Calculated properties

crystal & system & functional & remark & result \\
\hline
OH-terminated α-cristobalite SiO2(101) bearing 4.9 single Si–OH groups per square nanometer & C atom (in C4H12NOSi; bonded to 3 H and N; one of 2 alike) of the adsorbed product of the step O-SiMe2(NMe2)* + N2O → O-SiMe(NMe2)(OMe)* + N2 (earlier: SiMe2(NMe2)2 binds at O-H and loses NMe2 as HNMe2), coverage = 0.61/nm2 & r²SCAN ΔSCF on r²SCAN+rVV10 geometries & not checked against measurements; the product may have lower forms & C 1s binding energy shift relative to C bonded to 3 H and one N in gas-phase SiMe2(NMe2)2 0.36 eV; C 1s BE shift (initial-state only, vs. C bound to 3 H and N in (Me2N)2SiMe2 gas) 0.91 eV; C 1s core-level shift due to final-state relaxation (reference: carbon attached to 3 H and one N in an isolated SiMe2(NMe2)2 molecule) -0.55 eV \\
Ru(0001) surface with a monolayer of hydrogen adsorbed at fcc hollow sites & C atom (in CH4, which has no bond to the surface; bonded to 4 H) of reacted CH3 (turned into CH4 (with H from the slab, with no bond to the surface)), coverage = 0.99/nm2 & r²SCAN ΔSCF on r²SCAN+rVV10 geometries & not checked against measurements; other products may be lower & ΔBE(C 1s) vs. C bonded to 4 H in gas-phase CH4, after adding the work function Φ of the adsorbate-free surface -1.72 eV; initial-state component of the C 1s XPS chemical shift with respect to C coordinated by 4 H in gaseous CH4, after addition of the adsorbate-free substrate's work function 0.19 eV; core-hole relaxation component of the carbon 1s binding energy shift relative to C bonded to 4 H in an isolated CH4 molecule, vacuum-aligned by adding the work function of the adsorbate-free slab -1.91 eV \\
bare (10-10) face of AlN & C atom (in C2H6N; bonded to 3 H and N; one of 2 alike) of the adsorbed product of the step SiMe3(NMe2) → SiMe3* + NMe2*, coverage = 1.08/nm2 & r²SCAN ΔSCF on r²SCAN+rVV10 geometries & not checked against measurements; the product may have lower forms & shift in carbon 1s binding energy from its value for C bonded to 3 H and one N in N,N-dimethyltrimethylsilylamine vapour -1.18 eV; initial-state shift ΔE_init(C 1s) relative to C bonded to 3 H and N in a free Me3SiNMe2 molecule 0.19 eV; final-state contribution to the C 1s core-level shift relative to C bonded to 3 H and N in gas-phase SiMe3(NMe2) -1.37 eV \\
amorphous HfO2 with 6.7 OH groups/nm² & C atom (bonded to H, 2 C and Zr; one of 5 alike) of intact adsorbed ZrCp(NMe2)3, coverage = 0.84/nm2 & r²SCAN ΔSCF on r²SCAN+rVV10 geometries & not checked against measurements; one small patch, and a learned potential made the glass; a bond of the surface opens & core-level C 1s binding-energy shift (relative to C bonded to H, 2 C and Zr in gaseous ZrCp(NMe2)3) -0.54 eV; initial-state part of the C 1s shift (relative to C bonded to H, 2 C and Zr in gaseous ZrCp(NMe2)3) 0.22 eV; final-state (screening) part of the C 1s shift (relative to C bonded to H, 2 C and Zr in gaseous ZrCp(NMe2)3) -0.76 eV \\
nitrided SiO2 on the polar faces of 4H-SiC & C atom (bonded to 4 Si at 1.72 to 1.85 Å; 7.1 Å from the defect's centre; 1.8 Å into the 4H-SiC from the interface at the Si face (0001) of 4H-SiC) at interstitial H (charge -1; 5.3 Å into the amorphous SiO2 from the interface at the Si face (0001) of 4H-SiC) in a stack & HSE06 ΔSCF & atoms' shifts narrowly missed their lab check; one small model of the interface; atoms move off their sites & ΔBE (C 1s, same atom, with defect minus without) -0.24 eV \\
(111) surface of iridium with 25% of its fcc hollows occupied by oxygen in a 2×2 superstructure & C atom (bonded to H and 2 C, and to Ir of the surface) of intact adsorbed hexafluoroacetylacetone (enol), coverage = 0.98/nm2 & r²SCAN ΔSCF on r²SCAN+rVV10 geometries & not checked against measurements; a bond of the surface opens & core-level C 1s binding-energy shift (relative to C bonded to H and 2 C in gaseous Hhfac, after adding the adsorbate-free surface's work function) -2.09 eV; initial-state part of the C 1s shift (relative to C bonded to H and 2 C in gaseous Hhfac, after adding the adsorbate-free surface's work function) 0.72 eV; final-state (screening) part of the C 1s shift (relative to C bonded to H and 2 C in gaseous Hhfac, after adding the adsorbate-free surface's work function) -2.81 eV \\
β-Si3N4(0001) with 6.0 NH2 and 6.0 NH per nm² & C atom (in C5H5Mg; bonded to H and 2 C; one of 3 alike) of the adsorbed product of the step N-H* + MgCp2 → N-Mg(C5H5)* + CpH, coverage 0.67 per nm² & PBEsol ΔSCF on r²SCAN+rVV10 geometries & not checked against measurements; the product may have lower forms & C 1s XPS chemical shift vs. C bonded to H, 2 C and Mg in gaseous Cp2Mg -2.34 eV \\
hydroxylated α-Al2O3(0001) surface with 15.3 bridging OH groups per nm² & C atom (bonded to 3 H and C; one of 4 alike) of intact adsorbed Zr(NEtMe)4, coverage = 0.73/nm2 & r²SCAN ΔSCF on r²SCAN+rVV10 geometries & not checked against measurements & core-level C 1s binding-energy shift (relative to C bonded to 3 H and C in gaseous Zr(NEtMe)4) -1.09 eV; initial-state part of the C 1s shift (relative to C bonded to 3 H and C in gaseous Zr(NEtMe)4) -0.27 eV; final-state (screening) part of the C 1s shift (relative to C bonded to 3 H and C in gaseous Zr(NEtMe)4) -0.82 eV \\
Mo(110) with one threefold-site O atom per two top-layer Mo atoms (2×1 periodicity) & C atom (bonded to H, 2 C and Mg; C-C 1.39 to 1.44 Å, C-Mg 2.40 Å) of intact adsorbed MgCp2, coverage = 0.89/nm2 & r²SCAN ΔSCF on r²SCAN+rVV10 geometries & not checked against measurements; partly dissociated, with a bond stretched by over 18% & core-level C 1s binding-energy shift (relative to C bonded to H, 2 C and Mg in gaseous MgCp2, after adding the adsorbate-free surface's work function) -0.96 eV; initial-state part of the C 1s shift (relative to C bonded to H, 2 C and Mg in gaseous MgCp2, after adding the adsorbate-free surface's work function) 1.40 eV; final-state (screening) part of the C 1s shift (relative to C bonded to H, 2 C and Mg in gaseous MgCp2, after adding the adsorbate-free surface's work function) -2.36 eV \\
p(2×2) asymmetric-dimer reconstruction of clean Si(100) & C atom (bonded to H and 2 C, and to Si of the surface; one of 2 alike) of intact adsorbed thiophene, coverage = 0.85/nm2 & r²SCAN ΔSCF on r²SCAN+rVV10 geometries & not checked against measurements & core-level C 1s binding-energy shift (relative to C bonded to H and 2 C in gaseous thiophene) -1.24 eV; initial-state part of the C 1s shift (relative to C bonded to H and 2 C in gaseous thiophene) 1.28 eV; final-state (screening) part of the C 1s shift (relative to C bonded to H and 2 C in gaseous thiophene) -2.52 eV \\